We ran DFT (r2SCAN) on CaLaPtZn in Amm2 and found that its per-atom electron population of the occupied La(5d) states is 2.4, its centre of gravity of the occupied La 5d states with respect to the Fermi energy is -2.22 eV, its per-atom electron population of the occupied La(4f) states is 0.2, its centre of gravity of the occupied La 4f states with respect to the Fermi energy is -2.07 eV, its per-atom electron population of the occupied Pt(5d) states is 9.1 and its centre of gravity of the occupied Pt 5d states with respect to the Fermi energy is -3.37 eV.
We ran DFT (r2SCAN) on Zn₃FeCr₈Se₁₆ in R3m, no. 160 and found that its per-atom electron population of the occupied Zn(3d) states is 10, its occupied Zn 3d band centre relative to the VBM is -7.44 eV, its per-atom electron population of the occupied Fe(3d) states is 6.4, its occupied Fe 3d band centre relative to the VBM is -3.22 eV, its per-atom electron population of the occupied Cr(3d) states is 4.7 and its occupied Cr 3d band centre relative to the VBM is -2.60 eV.
We ran DFT (r2SCAN) on Ba₈Au₂Ga in Cm, no. 8 and found that its per-atom electron population of the occupied Ba(5p) states is 6.0, its centre of gravity of the occupied Ba 5p states with respect to the Fermi energy is -14.58 eV, its per-atom electron population of the occupied Au(5d) states is 9.8, its centre of gravity of the occupied Au 5d states with respect to the Fermi energy is -4.58 eV, its per-atom electron population of the occupied Ga(4s) states is 1.8 and its centre of gravity of the occupied Ga 4s states with respect to the Fermi energy is -5.54 eV.
When BiInS₂ in C2/c, no. 15 is calculated with r2SCAN+rVV10, the per-atom electron population of the occupied Bi(6s) states is 1.9, the centre of gravity of the occupied Bi 6s states with respect to the Fermi energy is -10.68 eV, the per-atom electron population of the occupied Bi(6p) states is 2.7, the centre of gravity of the occupied Bi 6p states with respect to the Fermi energy is -2.63 eV, the per-atom electron population of the occupied In(5s) states is 0.9 and the centre of gravity of the occupied In 5s states with respect to the Fermi energy is -6.86 eV.